Calculated properties

crystal; symmetry; functional; result
B36CMg3Si9; No. 160; r2SCAN; "electronic permittivity 9.01; lowest optical vibration at Γ 65 cm⁻¹; highest vibration at Γ, with the longitudinal shift 1092 cm⁻¹; mean frequency of the polar vibrations 88 cm⁻¹"
KLa2NbO6; C2/m; HSE06; "electronic permittivity 3.65; lowest optical vibration at Γ 92 cm⁻¹; highest vibration at Γ, with the longitudinal shift 857 cm⁻¹"
As2Mo2O9; No. 60; r2SCANh; "electronic permittivity 4.57; lowest optical vibration at Γ 39 cm⁻¹; highest vibration at Γ, with the longitudinal shift 1047 cm⁻¹"
barium metavanadate; No. 21; r2SCAN; "electronic permittivity 3.60; lowest optical vibration at Γ 4 cm⁻¹; highest vibration at Γ, with the longitudinal shift 1031 cm⁻¹; mean frequency of the polar vibrations 4 cm⁻¹"
Na2ZrF6; P21/c; PBE0; "electronic permittivity 1.99; lowest optical vibration at Γ 33 cm⁻¹; highest vibration at Γ, with the longitudinal shift 609 cm⁻¹"
Cu2S2Se2SiZn; No. 5; r2SCAN; "electronic permittivity 7.48; lowest optical vibration at Γ 73 cm⁻¹; highest vibration at Γ, with the longitudinal shift 502 cm⁻¹; mean frequency of the polar vibrations 182 cm⁻¹"
O9Ti2V4; No. 165; HSE06, on the structure from r2SCAN+U; electronic permittivity 9.17
AlO5Ti2; No. 36; HSE06, on the structure from r2SCAN+U; electronic permittivity 4.79
Ca3FeO8Si2; No. 26; HSE06, on the structure from r2SCAN+U; electronic permittivity 2.92
Al5S21Y9; No. 146; r2SCAN; "electronic permittivity 6.20; lowest optical vibration at Γ 61 cm⁻¹; highest vibration at Γ, with the longitudinal shift 508 cm⁻¹; mean frequency of the polar vibrations 173 cm⁻¹"
Al2Ga3La3O14Sn; No. 150; r2SCANh; "electronic permittivity 3.52; lowest optical vibration at Γ 15 cm⁻¹; highest vibration at Γ, with the longitudinal shift 851 cm⁻¹"
Al5In3O12; No. 230; HSE06+D3; "electronic permittivity 3.48; lowest optical vibration at Γ 97 cm⁻¹; highest vibration at Γ, with the longitudinal shift 924 cm⁻¹"
BLiO4Si; No. 82; r2SCAN; electronic permittivity 2.62
Ra2Ta2O7; Cmcm; r2SCANh; electronic permittivity 4.18
CdCu2GeS2Se2; No. 31; r2SCAN; "electronic permittivity 9.24; lowest optical vibration 44 cm⁻¹; highest vibration at Γ, with the longitudinal shift 364 cm⁻¹; largest principal refractive index 3.12; mean Born charge of Ge 2.67 e"
Cd5OS4; No. 119; r2SCAN; electronic permittivity 5.70